First-principles data

Hf(H3SiO4)2(OH)3(H2O)⁻ (aq), octahedral, singlet, ligand bound by 2 O, protonated at O ×6; ligand, in any protonation state: silicate / B3LYP-D4/C-PCM with no outer waters / d_min(Hf–O_ligand) 2.049 Å / longest Hf–O_lig bond length 2.088 Å / minimum Hf–OH bond distance 2.050 Å / maximum Hf–O bond length to a hydroxide ligand 2.104 Å / bond length R(Hf–OH₂) 2.318 Å